First-principles data

Crystal; System; Theory; Remark; ¹⁷O C_Q [MHz]
amorphous InGaZnO4 of low density (4.75 g/cm³); O atom (bonded to 1 In, 1 Ga and 1 Zn at 1.82 to 2.04 Å), defect-free, quenched sample 2; LAK on r²SCAN geometries; "such values missed their lab check; a learned potential made the glass"; 5.02